crystal; symmetry; system; method; result
Ba2TiSnO6; P4/mmm; -2.4% biaxial strain in the (100) plane; PBEsol; calculated band-gap energy 1.82 eV
La2Cr2O7; Cc; -; PBE+U; formation energy -2.88 eV per atom